Simulation summary

Crystal; Case; Method; Quadrupole coupling eQVzz/h of ⁴³Ca [MHz]; Net spin on the atom (in its Voronoi cell) [electrons]
2H-aluminum nitride; Ca_Al-Ge_Al, charge +1, spin 1/2, about C1 symmetry, nucleus: Ca with 5 N at 2.17 to 2.90 Å, part of the defect, 2.21 Å from the atom with the most spin; PBEsol on HSE06 geometries; -3.12; 0.047